BaSb$_{2}$ (barium antimonide) (Cmmm); SCAN (remark: doubtful: it includes the strain energy of another functional's geometry); ΔH$_{f}$: -0.75 eV atom⁻¹
Ti$_{2}$NP (R$\bar{3}$m); PET-OMat-S (machine-learned potential); ΔH$_{f}$: -1.34 eV atom⁻¹
Au-Cu-Sn compound AuCuSn$_{2}$ (P$\bar{3}$m1); MACE-MPA-0 (machine-learned potential); ΔH$_{f}$: -0.10 eV atom⁻¹
Al$_{7}$P$_{3}$As$_{2}$Sb$_{2}$ (R3m); DFT-r2SCAN; ΔH$_{f}$: -0.51 eV atom⁻¹
HfTi$_{3}$Si$_{4}$ (hafnium titanium silicide) (Pmm2); DFT-PBE; ΔH$_{f}$: -0.49 eV atom⁻¹
LuScInN$_{3}$ (lutetium scandium indium nitride) (Imm2); DFT-PBE (remark: doubtful: it includes the strain energy of another functional's geometry); ΔH$_{f}$: -1.13 eV atom⁻¹
Li-In compound LiIn$_{3}$ (Pm$\bar{3}$m); DFT (LDA); ΔH$_{f}$: -0.19 eV atom⁻¹
SbTaC$_{2}$ (R3m); PBE+D3(BJ); ΔH$_{f}$: 0.60 eV atom⁻¹
Ga$_{3}$InTeSe$_{3}$ (P3m1); MACE-MPA-0+D3(BJ) (machine-learned potential); ΔH$_{f}$: -0.49 eV atom⁻¹
Ti4Al2CN (P-3m1); MS2 (remark: doubtful: it includes the strain energy of another functional's geometry); ΔH$_{f}$: -0.98 eV atom⁻¹
MoTaSe$_{3}$Te (P3m1); PBE+rVV10L (remark: doubtful: it includes the strain energy of another functional's geometry); ΔH$_{f}$: -0.62 eV atom⁻¹
PtCoNi$_{2}$Si$_{4}$ (platinum cobalt nickel silicide) (Pm); DFT-PBEsol; ΔH$_{f}$: -0.65 eV atom⁻¹
NbZr3O8 (I4/mmm); SevenNet-l3i5 (machine-learned potential); ΔH$_{f}$: -2.99 eV atom⁻¹
Ga$_{7}$P$_{4}$As$_{3}$ (R3m); PET-OMAD-S (machine-learned potential); ΔH$_{f}$: -0.36 eV atom⁻¹
GaBAsSb (Pmm2); DFT-PBE; ΔH$_{f}$: 0.18 eV atom⁻¹
ScInAl$_{4}$N$_{6}$ (scandium indium aluminum nitride) (Cm); PET-OMat-S (machine-learned potential); ΔH$_{f}$: -1.24 eV atom⁻¹